DFT results

- wurtzite GaN in P63mc, Ca on Ga's site, net spin 1 μB at charge 0 and 0 μB at charge -1: DFT (r2SCAN) (remark: from an extrapolated curve; such values missed their lab check) Franck–Condon shift d_FC in charge state 0, from the geometry of charge state -1 0.18 eV, Huang–Rhys factor S for relaxation in charge state 0 from the geometry of charge state -1 3.2